Calculated properties

[AM05] monoclinic MoNi₂ (#15): density of states within about 0.2 eV of the Fermi level = 0.818 states/eV per atom
[SevenNet-0 (machine-learned potential)] orthorhombic Rb₂ZnO₂ (#72): lowest optical phonon at the zone centre (negative if imaginary) = 48.14 cm⁻¹
[rVV10] monoclinic PtCl₃I (#12): shear modulus (Hill average) = 12.89 GPa, Young's modulus (Hill average) = 33.85 GPa, Poisson's ratio (Hill average) = 0.313
[r²SCAN+D3(BJ)] orthorhombic Ta₂NbVS₈ (#25): density = 5.479 g/cm³, mean distance to the nearest neighbour = 2.439 Å, lattice constant a = 3.305 Å, lattice constant b = 12.24 Å, lattice constant c = 5.711 Å, mean distance from the Nb site to its 6 nearest neighbours = 2.473 Å